DFT results

wurtzite GaN (space group P63mc), Ga on N's site, charge 0, spin 1, about C3v symmetry, nucleus: Ga with 3 N at 1.96 to 1.97 Å and 1 Ga at 2.22 Å, 2.22 Å from the atom with the most spin by PBEsol on HSE06 geometries (remark: the isotropic part lacks core polarization) -> ⁶⁹Ga isotropic hyperfine coupling -61.1 MHz, ⁶⁹Ga anisotropic hyperfine parameter b (A∥ = a + 2b) -0.42 MHz